Crystal, Space group, System, Functional, Mean outward shift of the defect site's first shell of neighbours [Å], Largest shift of a host atom [Å]
Cd3ZnSe2Te2, P3m1, "neutral Te-on-Se antisite (next to 3 Cd and 1 Zn), 32-atom cell", DFT-r2SCAN, 0.124, 0.130
jadeite (AlNaO6Si2), "C2/c, #15", "V_Na[0], supercell of 40 atoms", DFT-PBE, 0.029, 0.089
Si2Ta3Zr, "Pmc21, #26", "Zr_Ta[0] (next to 4 Si, 7 Ta and 4 Zr), supercell of 24 atoms", DFT-PBE, 0.015, 0.044
STeW, "P-6m2, #187", "V_W[0] (next to 6 S), supercell of 36 atoms", r²SCAN+rVV10, 0.195, 0.232
Cd3HgSe4, R3m, "neutral Se vacancy (site 1 of 4), 32-atom cell", DFT-PBEsol, -0.262, 0.802
K2NbO6Ta, "Pm, #6", "V_O[0] (site 4 of 5), supercell of 30 atoms", DFT-PBEsol, 0.165, 0.206
O3W, "P-421m, #113", "V_W[0], supercell of 32 atoms", DFT-PBE, -0.284, 1.641
Cd2SSe, "P3m1, #156", "V_S[0], supercell of 36 atoms", DFT-PBE, -0.255, 0.928
CdTe2Zn, "R3m, #160", "V_Zn[0], supercell of 28 atoms", DFT-PBE, -0.089, 0.256
S3SeZr2, "P-3m1, #164", "V_S[0] (site 2 of 3), supercell of 36 atoms", PBE+D3(BJ), 0.335, 0.353
BiGeSbTe4, "C2/m, #12", "V_Ge[0] (site 2 of 2), supercell of 42 atoms", rVV10, -0.012, 0.112
HfSe2Te2Zr, "P2/m, #10", "Hf_Zr[0], supercell of 24 atoms", PBE+D3(BJ), -0.020, 0.024
CNZr2, "P4/mmm, #123", "N_C[0], supercell of 32 atoms", DFT-r2SCAN, 0.020, 0.028
Al3Na7O8, "P-1, #2", "V_Al[0] (site 1 of 3), supercell of 36 atoms", DFT-r2SCAN, 0.302, 0.678
α-MoTe2, -, "Mo_Te[0], supercell of 24 atoms", rev-vdW-DF2, -0.156, 0.158
NbSi8TaTi2, "Cm, #8", "Nb_Ti[0], supercell of 24 atoms", DFT-PBEsol, 0.028, 0.041
Sn2CGe, P-4m2, "neutral C vacancy, 32-atom cell", DFT-PBE, -0.112, 0.290
Ba2O6ScTa, "Pmm2, #25", "V_O[0] (site 4 of 5), supercell of 30 atoms", DFT-PBE, 0.130, 0.168
CsKH2F4, I422, "neutral Cs vacancy, under +1.6% of biaxial strain in the (001) plane, 32-atom cell", DFT-PBEsol, 0.019, 1.271
wurtzite AlAs, -, "V_As[0], supercell of 36 atoms", DFT (LDA), -0.271, 0.502
HfO4Ti, "I-4m2, #119", "V_Hf[0], supercell of 30 atoms", DFT-PBEsol, 0.163, 0.469
B4LaLuRh6, "P6/mmm, #191", "V_B[0] (site 2 of 2), supercell of 36 atoms", DFT-r2SCAN, 0.114, 0.135
montroydite (HgO), Pnma, "neutral Hg vacancy, 32-atom cell", PBE+D3(BJ), 0.887, 1.008
Ge3Si5, "Cm, #8", "Ge_Si[0] (site 2 of 5), supercell of 32 atoms", DFT-PBEsol, 0.040, 0.040